First-principles data

Crystal; Space group; Method; Remark; net spin moment [Bohr magnetons per atom]
Sc₅Sb₃; P6₃/mcm; r2SCAN+rVV10; the magnetic order is undecided; 0.16
Sr₇HgTi₁₂O₃₂; Cm; HSE06; -; 0.00
Ti3PdZn2; Pmmm; r2SCAN; -; 0.00
Pm15LuSe8O48; P1; r2SCAN; 4f moments left out; 0.00
Co7Si16As; Fm-3m; r2SCAN; -; 0.00
YNi₂Ga; Pnma; r2SCAN+rVV10; -; 0.00
Tl₂Se₂S; P2₁/c; r2SCAN+rVV10; -; 0.00
LaUO₄; Fddd; r2SCAN; the magnetic order is undecided; 0.17
K₁₆Na₁₆(TeSO₂)(TeO₃)₁₅; P1; r2SCAN; -; 0.00
Pd3Te2; R32; revTPSS; -; 0.00
ordered Mg₀.₈Zn₀.₂Se; P2₁; r2SCAN; -; 0.00
LaTi7Ta8C16; P-1; PBEsol; -; 0.00
Pb₃(SeO₃)₂I₂; C2/c; r2SCAN; -; 0.00
Pm4HgSe3; I4/mmm; r2SCAN+rVV10; 4f moments left out; 0.00
Lu5Ga3; P63/mcm; r2SCAN; -; 0.00
RbCoNiAl₉; P6̄m2; r2SCAN; -; 0.00
AgSbSe; C2/m; r2SCAN+rVV10; -; 0.00
Cu₃NbO₄; I4̄2m; r2SCAN; -; 0.00
Cs₂Sb₃Te₆; C2/m; r2SCAN+rVV10; -; 0.00
La₃₆W₅SeO₇₂; P1̄; r2SCAN; -; 0.00
Li₂Ni₃AlO₆; C2; r2SCAN; -; 0.00
M-neodymium orthoniobate; -; HSE06; 4f moments left out; 0.00
Mg₂GaCr₃S₈; R3̄m; r2SCAN+rVV10; -; 0.00
La₃CSb; P6₃/mmc; r2SCAN; -; 0.21